First-principles data

crystal & case & method & remark & ionization potential [eV] \\
\hline
Br2GeLa2 & two-dimensional (2D) nanosheet & TPSS & - & 4.70 \\
GaTe & sheet, +3% biaxial strain in its plane & r2SCAN meta-GGA & - & 5.45 \\
SnBiSbTe4 & sheet, +3% uniaxial strain in its plane, at right angles to a shortest lattice vector, other dimensions held & LAK & doubtful & 5.07 \\
W2SSe3 & sheet & DFT (PBEsol) & doubtful & 5.41 \\
SSeW & two-dimensional (2D) nanosheet & DFT (PBEsol) & - & 5.38 \\
CdO4Pb3 & two-dimensional (2D) nanosheet & DFT (PBEsol) & doubtful & 4.56 \\
InTe & two-dimensional (2D) nanosheet, constrained to the InSe lattice & DFT-LDA & - & 4.86 \\
Mo2SSe3 & two-dimensional (2D) nanosheet, in-plane ε_xx = ε_yy = +2.25% & DFT (PBEsol) & doubtful & 5.39 \\
BrINbO & two-dimensional (2D) nanosheet & SCAN & - & 5.60 \\
H2MgO2 & two-dimensional (2D) nanosheet & HSE06 hybrid DFT & - & 5.76 \\
MoS4W & two-dimensional (2D) nanosheet & SCAN & - & 6.09 \\
GeSe & two-dimensional (2D) nanosheet, uniaxial strain ε_xx = +0.75%, x ∥ shortest lattice vector & DFT (PBEsol) & - & 4.34 \\
Bi2GeTe4 & two-dimensional (2D) nanosheet, in-plane ε_xx = ε_yy = +3% & DFT (PBEsol) & - & 5.34 \\
Br3IMg2 & two-dimensional (2D) nanosheet & DFT (PBEsol) & doubtful & 6.63 \\
GeSnSe4 & sheet, +1.6% biaxial strain in its plane & DFT-LDA & - & 6.19 \\
SnGeS2Se2 & sheet, +1% uniaxial strain along a shortest lattice vector & HSE06@PBE & - & 6.43 \\
MoO6Te & two-dimensional (2D) nanosheet & r2SCAN+SOC & doubtful & 8.10 \\
Al2SSe & two-dimensional (2D) nanosheet & DFT (PBEsol) & doubtful & 6.09 \\
BiInSTe2 & two-dimensional (2D) nanosheet & DFT (PBE) & doubtful & 5.49 \\
Ge2S5SbSc & two-dimensional (2D) nanosheet, in-plane ε_xx = ε_yy = +1.5% & HSE06 hybrid DFT & doubtful & 6.74 \\
RhTaTe4 & two-dimensional (2D) nanosheet & DFT (PBE) & - & 4.44 \\
BN & two-dimensional (2D) nanosheet & HSE06 hybrid DFT & - & 6.64 \\
MgP2S6Sn & two-dimensional (2D) nanosheet, in-plane ε_xx = ε_yy = +0.8% & r2SCAN meta-GGA & - & 5.95 \\
AsSbSeTe2 & two-dimensional (2D) nanosheet, in-plane ε_xx = ε_yy = +3% & HSE06 hybrid DFT & - & 5.49 \\